Calculations on BaSm4Si3O12Se (space group P63) with DFT-r2SCAN yield an energy of formation of -3.38 eV per atom.
Calculations on GaAsSe (space group Pnma, no. 62) with vdW-DF3-opt2 yield an energy of formation of -0.36 eV per atom.
Calculations on Th2C2Te (space group C2/c, no. 15) with DFT-r2SCAN yield an energy of formation of -0.92 eV per atom.
Calculations on Bi3LaTe6 (space group P21/m, no. 11) with r2SCAN+rVV10 yield an energy of formation of -0.65 eV per atom.
Calculations on Sn2Ag3Si3P6 (space group I-43m, no. 217) with DFT-r2SCAN yield an energy of formation of -0.17 eV per atom.
Calculations on Pd2LaGeSb (space group P4/nmm, no. 129) with r2SCAN+rVV10 yield an energy of formation of -0.96 eV per atom.
With DFT-r2SCAN, we obtain for Nb10Sr22O47 (space group P1, no. 1) an energy of formation of -3.14 eV per atom.
Calculations on Al4Fe3Mn (space group Im-3m, no. 229) with DFT-PBEsol yield an energy of formation of -0.28 eV per atom.
Calculations on MnCa2F6 (space group I4/mmm, no. 139) with r2SCAN+U yield an energy of formation of -3.80 eV per atom.
With DFT-HSE06, we obtain for Ba3Fe3Ge2TaO14 (space group P321) an energy of formation of -2.37 eV per atom.
With DFT-r2SCAN, we obtain for Ni3Gd (space group R-3m, no. 166) an energy of formation of -0.32 eV per atom.
Calculations on Al8Mg16Ag7LiTe32 (space group I-42m, no. 121) with HSEsol yield an energy of formation of -0.76 eV per atom.
Calculations on AgPd3Zr6Hf2 (space group P4/mmm, no. 123) with DFT-r2SCAN yield an energy of formation of -0.40 eV per atom.
With DFT-PBEsol, we obtain for ZnIr2Ca2 (space group Immm, no. 71) an energy of formation of -0.38 eV per atom.
Calculations on Zn2CdO3 (space group Cc, no. 9) with DFT-r2SCAN yield an energy of formation of -1.46 eV per atom.
With DFT-r2SCAN, we obtain for fresnoite-type V3K2O8 an energy of formation of -2.59 eV per atom.
With r2SCAN+rVV10, we obtain for Bi13O20 (space group P23) an energy of formation of -1.31 eV per atom.
With DFT-r2SCAN, we obtain for CuLaS2 (space group P21/c, no. 14) an energy of formation of -1.70 eV per atom.
With DFT-r2SCAN, we obtain for Sc4Rh3Cu (space group P4/mmm) an energy of formation of -0.87 eV per atom.
Calculations on hexagonal nickel nitride with revTPSS yield an energy of formation of 0.09 eV per atom.
Calculations on ZrBiO4 (space group P2/c, no. 13) with DFT-r2SCAN yield an energy of formation of -2.34 eV per atom.
With r2SCANh, we obtain for ZnCuAgGeTe4 (space group I-4, no. 82) an energy of formation of -0.25 eV per atom.
With DFT-r2SCAN, we obtain for spinel Al2HgS4 an energy of formation of -0.97 eV per atom.
Calculations on Sr3BiN (space group P63/mmc) with DFT-r2SCAN yield an energy of formation of -1.05 eV per atom.
Calculations on Ti40Si32B (space group P2) (no spin) with DFT-r2SCAN yield an energy of formation of -0.79 eV per atom.
With DFT-r2SCAN, we obtain for Sr3Pt2Zn (space group Pnma) an energy of formation of -0.74 eV per atom.
With DFT-r2SCAN, we obtain for RuNbB (space group Pmma, no. 51) an energy of formation of -0.63 eV per atom.
Calculations on NaNd3MnTi3O12 (space group P1) with DFT-HSE06 yield an energy of formation of -3.14 eV per atom.
Calculations on MnLiSiO4 (space group Cmcm, no. 63) with DFT-r2SCAN yield an energy of formation of -2.52 eV per atom.
Calculations on Pt3Ge (space group I4/mcm) with DFT-PBEsol yield an energy of formation of -0.34 eV per atom.
Calculations on Cu2ScLaSi2 (space group P-3m1, no. 164) with DFT-r2SCAN yield an energy of formation of -0.69 eV per atom.
With HSEsol, we obtain for Pb3SnTe4 (space group R3m) (no spin) an energy of formation of -0.40 eV per atom.